Calculated properties

r2SCAN+rVV10 predicts that a regular Si-N bond at the nitrogen-treated SiO2/4H-SiC interface, polar faces (0.3 Å into the amorphous SiO2 from interface 1, the Si face, (0001), of 4H-SiC against nitrided SiO2, total charge 0, reaction: Si-N + HF → Si-F + H-N) (remark: one path at one site in one model; an end point may not be fully relaxed; more than one step, with one saddle converged; not checked against measurements) has an energy of the transition state relative to the neutral site alone and HF in the gas of 1.50 eV.